Computed values

RhCu6 [R-3m, No. 166]; r2SCAN meta-GGA; mass density: 9.67 g/cc; energy above the convex hull of competing phases: 38 meV atom⁻¹; E_coh per atom: 4.08 eV per atom; electronic DOS g(EF): 0.31 per eV per atom